Computed values

Sc3Zr2Ni2 (space group C2/m) was studied in r2SCAN, where its d ln M/d ln V equals 2.11 and its bulk modulus −V(∂P/∂V) equals 85.0 GPa. PbCuScSe2S (space group Cmcm) was studied in r2SCAN + spin-orbit coupling, where its spin splitting of the valence band equals 0.00 meV, its linear spin-splitting coefficient for holes equals 0.00 eV Å, its spin-orbit-induced spin splitting in the conduction band equals 0.00 meV and its conduction-band spin-splitting coefficient α equals 0.00 eV Å. Within r2SCAN+rVV10, FrAgO (space group I4/mmm) is found to have an Ag 4d electron count per atom (filled states) of 9.7, a VBM-referenced center of mass of the occupied Ag 4d partial DOS of -3.50 eV, an O 2p electron count per atom (filled states) of 5.2 and a VBM-referenced center of mass of the occupied O 2p partial DOS of -2.15 eV. FrTa(PO4)2 (space group C2/m) was studied in r2SCAN, where its Vzz(P) equals -5.45 ×10²¹ V/m² and its asymmetry parameter η of the P EFG tensor equals 0.12.